Simulation summary

DFT (r2SCAN) predicts that tetragonal Ni2Co (I4/mmm) has a ΔEf of -0.02 eV/atom.
hybrid DFT (HSE06) gives YPt2Ge2 (I4/mmm) a ΔEf of -0.96 eV/atom.
RPA@r2SCAN gives hexagonal YSeH (P6_3/mmc) a ΔEf of -1.63 eV/atom.
optB88-vdW predicts that tetragonal ordered Ti0.5Zr0.5In0.5Ga0.5 (P4mm) (remark: doubtful: it includes the strain energy of another functional's geometry) has a ΔEf of -0.33 eV/atom.
MS2 gives AgGe2SiP4 (Fmm2) (remark: doubtful: it includes the strain energy of another functional's geometry) a ΔEf of 0.03 eV/atom.
rVV10+SOC predicts that MgTlBiCl6 (P312) (remark: doubtful: it relaxed to a cell whose proportions differ from the given one's by over 8%) has a ΔEf of -1.42 eV/atom.
MACE-MPA-0 (machine-learned potential) predicts that orthorhombic ordered MgSnS0.5Se1.5 (Pmm2) has a ΔEf of -0.80 eV/atom.
DFT (r2SCAN) gives rhombohedral Pb3FeSeTe3 (R3m) (remark: not the ground state) a ΔEf of -0.33 eV/atom.
OFR2 gives TaNb3CN (Imm2) (remark: doubtful: it includes the strain energy of another functional's geometry) a ΔEf of -0.72 eV/atom.
DFT (PBEsol) predicts that rhombohedral YInO2 (R-3m) has a ΔEf of -1.68 eV/atom.
MACE-MPA-0 (machine-learned potential) gives tetragonal CuRhTi (I4mm) a ΔEf of -0.50 eV/atom.
vdW-DF-cx gives tetragonal Ir3Ru (I4/mmm) a ΔEf of -0.03 eV/atom.
AM05 predicts that InGa2As3 (Imm2) has a ΔEf of -0.28 eV/atom.
PET-MAD-S 1.6 (machine-learned potential) predicts that Ba2Zn2Al (Immm) has a ΔEf of -0.26 eV/atom.
hybrid DFT (HSE06) gives hexagonal GaZn2Pt (P6_3/mmc) a ΔEf of -0.55 eV/atom.
DFT (LDA) gives tetragonal ZnFeZr2 (P4/mmm) (remark: doubtful: it includes the strain energy of another functional's geometry) a ΔEf of -0.23 eV/atom.
DFT (r2SCAN) predicts that cubic Li6PO5Br (F-43m) has a ΔEf of -2.39 eV/atom.
PET-OMat-S (machine-learned potential) predicts that tetragonal ordered HgS0.4Se0.4Te0.2 (I-4m2) has a ΔEf of -0.15 eV/atom.
DFT (r2SCAN) predicts that cubic BiInTi6 (Pm-3) has a ΔEf of -0.17 eV/atom.
r2SCAN+rVV10 predicts that orthorhombic TaCaO3 (Imma) has a ΔEf of -3.12 eV/atom.
DFT (r2SCAN) predicts that monoclinic ordered CdSiAs0.5P1.5 (C2) has a ΔEf of -0.27 eV/atom.
rMS-RPBEl gives orthorhombic Pd5Mg (Cmmm) a ΔEf of -0.34 eV/atom.
SevenNet-0+D3(BJ) (machine-learned potential) gives cubic Li6PO5I (F-43m) a ΔEf of -2.21 eV/atom.
DFT (r2SCAN) gives orthorhombic TiCa4SiO8 (Cmmm) a ΔEf of -3.32 eV/atom.